Pd in place of one Al atom 1.1 Å below the Al-terminated Al3Ti(110) surface; r2SCAN+rVV10 on rescaled rev-vdW-DF2 geometries (remark: the same calculation in rev-vdW-DF2 missed its lab check on pure metals); substitutional energy of Pd at the Al site (μ_Pd and μ_Al from the pure solids): -0.04 eV; segregation energy E_seg with respect to the same type of site at a depth of 4.0 Å (negative if this site is favoured): -0.68 eV
CH3NH2* dissociation into CH3* + NH2* on ScSi(010) with a mixed Sc/Si termination (c < a < b); harmonic transition-state theory on RPBE//rev-vdW-DF2; log10(k_f/s⁻¹) at 200 °C: -1.5; log10(k_f/s⁻¹) at 300 °C: 1.1; log10(k_f/s⁻¹) at 400 °C: 2.9; log10 of the site-normalized backward rate constant in s⁻¹ at unit coverages, 300 °C: -9.3; log10 of the reactive uptake coefficient per gas-surface collision at T = 300 °C: -9.8